DFT results

Compound	Symmetry	Theory	Result
Ba2UBe2P4	C2/m, No. 12	r²SCAN	magnetic moment per atom 0.22 μB per atom
IrAuSn2	P-3m1, No. 164	r²SCAN	average Bader charge of Ir -1.01 e; average Bader charge of Au -0.65 e; average Bader charge of Sn 0.83 e
CuMnS4	P21/c, No. 14	r²SCAN	magnetic moment per atom 0.69 μB per atom
Ni2MnSnO6	R3, No. 146	HSE06	computed smallest direct band-gap energy E_g,dir 2.59 eV; computed energy gap including spin-orbit interaction 2.37 eV
MgIrCuAl	F-43m, No. 216	r²SCAN	optical absorption per unit volume of a small spherical particle in water between 400 and 700 nm 26 μm²/μm³; optical absorption per unit volume of a small spherical particle in water between 700 and 1350 nm 2.8 μm²/μm³
Sr2SnSi2	Cmmm, No. 65	r²SCAN	optical absorption per unit volume of a small spherical particle in water between 400 and 700 nm 15 μm²/μm³; optical absorption per unit volume of a small spherical particle in water between 700 and 1350 nm 9.6 μm²/μm³
C9H10O2	P21, No. 4	r²SCAN+rVV10	stiffness matrix element C46 2.8 GPa
YMg2Pt4Al	R-3m, No. 166	r²SCAN	product of resistivity and electron mean free path along the least favourable axis 17.9 ×10⁻¹⁶ Ω m²